Calculated properties

* cubic BN (F-43m) doped with C on 1.56% of the N sites (1.3×10²¹ cm⁻³), periodic array of neutral dopants, at the undoped r2SCAN lattice, site symmetry 3m, no spin-orbit coupling: HSE06 on r²SCAN geometries (remark: not checked against measurements; another form is close in energy, and other methods may prefer it) calculated mean energy of the minority-spin C p level in the gap relative to the VBM 1.27 eV, calculated onset of the minority-spin C p-derived gap state above the VBM 0.98 eV, calculated upper edge of the minority-spin C p in-gap level relative to the VBM 1.50 eV, filling of the minority-spin C p level in the gap 0.0 %, C character of the minority-spin C p level in the band gap 28 %